DFT results

crystal, space group, case, functional, remark, result
RuAl, Pm-3m, "unsupported nanowire of diameter 0.58 nm with its axis along [100], made, Al3Ru3 per period, 6 atoms in total", RPBE on rescaled r2SCAN geometries, -, DOS at E_F 1.04 states/(eV atom)
amorphous Pt2Si, -, melt-quenched, r2SCAN on PBEsol geometries, "even the perfect host changes shape in PBEsol, so it may not keep this structure; a learned potential made the glass", density of states at the Fermi energy N(E_F) 0.32 states/(eV atom); energy above the I4/mmm crystal 0.216 eV/atom
amorphous Cu65C35, -, melt-quenched, DFT-PBEsol, some light atoms bonded to each other; not fully relaxed; a learned potential made the glass, density of states at the Fermi energy N(E_F) 0.21 states/(eV atom)
CoSi, P2_13, "randomly distributed substitutional P on Si sites, Si-site fraction 12%, overall site fraction 6.2/100", DFT-PBEsol, -, DOS at E_F 0.30 states/(eV atom)